LaPdCuAu [R3m, rhombohedral] | r²SCAN | La 5d orbital occupancy per atom: 2.1 | occupied La 5d band centre relative to EF: -2.63 eV | La 4f orbital occupancy per atom: 0.2 | occupied La 4f band centre relative to EF: -2.45 eV | Pd 4d orbital occupancy per atom: 9.4 | occupied Pd 4d band centre relative to EF: -2.99 eV
Cs2LiGdI6 [Fm-3m] | r²SCAN+rVV10 | average QTAIM atomic volume of Cs: 42.7 Å3 | average QTAIM atomic volume of Li: 4.1 Å3 | average QTAIM atomic volume of Gd: 17.8 Å3 | average QTAIM atomic volume of I: 52.3 Å3